DFT results

At the r²SCAN+SOC level, B1 lanthanum monoarsenide (remark: The undoped crystal's own electrons and holes change the coefficient by 10 μV/K or more up to 10¹⁹ per cm³ at 300 K, up to 10²⁰ at 600 K and up to 10²⁰ at 900 K, and the second set's often at heavier doping and lower temperature too. Those values, of which some even have their sign reversed, hang on the overlap, and on giving electrons and holes the same relaxation time. r2SCAN can close a real gap. HSE06 gives these bands no gap) shows an intrinsic charge-carrier density (ni, 300 K) of 1.4e+19 cm⁻³, an intrinsic charge-carrier density (ni, 600 K) of 3.4e+19 cm⁻³ and an intrinsic charge-carrier density (ni, 900 K) of 6.7e+19 cm⁻³.
At the r²SCAN+SOC level, rhombohedral Ba3Al3P5 (R-3c) shows an intrinsic charge-carrier density (ni, 900 K) of 9.2e+15 cm⁻³.
According to r²SCAN+SOC, monoclinic BaCa4Te5 (C2/m) has an intrinsic charge-carrier density (ni, 900 K) of 3.3e+15 cm⁻³.
According to HSE06+SOC, AgIn5Se4S4 (P-42m) has an intrinsic charge-carrier density (ni, 900 K) of 4e+16 cm⁻³.
According to r²SCAN+SOC, tetragonal AgZn2GaSe4 (I-42m) has an intrinsic charge-carrier density (ni, 900 K) of 1.7e+16 cm⁻³.
According to HSE06+SOC, monoclinic Ba4Bi3SbO12 (C2/m) has an intrinsic charge-carrier density (ni, 900 K) of 3.5e+16 cm⁻³.
According to HSE06+SOC, tetragonal Ca2Bi (I4/mmm) has an intrinsic charge-carrier density (ni, 300 K) of 1.1e+16 cm⁻³, an intrinsic charge-carrier density (ni, 600 K) of 2.7e+18 cm⁻³ and an intrinsic charge-carrier density (ni, 900 K) of 2.2e+19 cm⁻³.
At the HSE06+SOC level, monoclinic AlTaS4 (P2/m) shows an intrinsic charge-carrier density (ni, 300 K) of 3.2e+14 cm⁻³, an intrinsic charge-carrier density (ni, 600 K) of 2.9e+17 cm⁻³ and an intrinsic charge-carrier density (ni, 900 K) of 3.9e+18 cm⁻³.
At the r²SCAN+SOC level, MgHg2Te3 (Cc) (remark: The undoped crystal's own electrons and holes change the coefficient by 10 μV/K or more up to 10¹⁸ per cm³ at 600 K and up to 10¹⁹ at 900 K, and the second set's often at heavier doping and lower temperature too. Those values, of which some even have their sign reversed, hang on the gap, and on giving electrons and holes the same relaxation time. r2SCAN usually makes a gap too narrow. HSE06 gives these bands a gap of 0.77 eV) shows an intrinsic charge-carrier density (ni, 300 K) of 3.7e+14 cm⁻³, an intrinsic charge-carrier density (ni, 600 K) of 1e+17 cm⁻³ and an intrinsic charge-carrier density (ni, 900 K) of 9.1e+17 cm⁻³.
According to HSE06+SOC, rhombohedral Rh3InSnSe2 (R-3m) has an intrinsic charge-carrier density (ni, 300 K) of 3.9e+20 cm⁻³, an intrinsic charge-carrier density (ni, 600 K) of 4.4e+20 cm⁻³ and an intrinsic charge-carrier density (ni, 900 K) of 5.3e+20 cm⁻³.
According to HSE06+SOC, rhombohedral Cu3VTeS3 (R3m) has an intrinsic charge-carrier density (ni, 900 K) of 1.9e+16 cm⁻³.
At the r²SCAN+SOC level, monoclinic InTeSe3 (P21/m) (remark: The undoped crystal's own electrons and holes change the coefficient by 10 μV/K or more up to 10²¹ per cm³ at 300 K, up to 10²¹ at 600 K and up to 10²¹ at 900 K, and the second set's often at heavier doping and lower temperature too. Those values hang on the overlap, and on giving electrons and holes the same relaxation time. r2SCAN can close a real gap. HSE06 gives these bands no gap) shows an intrinsic charge-carrier density (ni, 300 K) of 2.4e+20 cm⁻³, an intrinsic charge-carrier density (ni, 600 K) of 2.7e+20 cm⁻³ and an intrinsic charge-carrier density (ni, 900 K) of 3.3e+20 cm⁻³.
According to r²SCAN+SOC, rhombohedral ZrAl8C7 (R-3m) (remark: The undoped crystal's own electrons and holes change the coefficient by 10 μV/K or more up to 10²⁰ per cm³ at 300 K, up to 10²¹ at 600 K and up to 10²¹ at 900 K, and the second set's often at heavier doping and lower temperature too. Those values, of which some even have their sign reversed, hang on the overlap, and on giving electrons and holes the same relaxation time. r2SCAN can close a real gap. HSE06 gives these bands a gap of 0.30 eV) has an intrinsic charge-carrier density (ni, 300 K) of 8.9e+19 cm⁻³, an intrinsic charge-carrier density (ni, 600 K) of 1.9e+20 cm⁻³ and an intrinsic charge-carrier density (ni, 900 K) of 2.9e+20 cm⁻³.
According to r²SCAN+SOC, rhombohedral tin(IV) selenide (R-3m) (remark: The undoped crystal's own electrons and holes change the coefficient by 10 μV/K or more up to 10¹⁹ per cm³ at 600 K and up to 10²⁰ at 900 K, and the second set's often at heavier doping and lower temperature too. Those values, of which some even have their sign reversed, hang on the gap, and on giving electrons and holes the same relaxation time. r2SCAN usually makes a gap too narrow. HSE06 gives these bands a gap of 0.95 eV) has an intrinsic charge-carrier density (ni, 300 K) of 7.5e+14 cm⁻³, an intrinsic charge-carrier density (ni, 600 K) of 7.2e+17 cm⁻³ and an intrinsic charge-carrier density (ni, 900 K) of 9e+18 cm⁻³.
According to HSE06+SOC, tetragonal Cu2CrS4 (I-42m) has an intrinsic charge-carrier density (ni, 600 K) of 4.2e+15 cm⁻³ and an intrinsic charge-carrier density (ni, 900 K) of 3.7e+17 cm⁻³.
According to r²SCAN+SOC, 2H-tungsten disulphide (remark: The undoped crystal's own electrons and holes change the coefficient by 10 μV/K or more up to 10¹⁸ per cm³ at 900 K, and the second set's often at heavier doping and lower temperature too. Those values hang on the gap, and on giving electrons and holes the same relaxation time. r2SCAN usually makes a gap too narrow. HSE06 gives these bands a gap of 1.51 eV) has an intrinsic charge-carrier density (ni, 600 K) of 2.2e+15 cm⁻³ and an intrinsic charge-carrier density (ni, 900 K) of 1.5e+17 cm⁻³.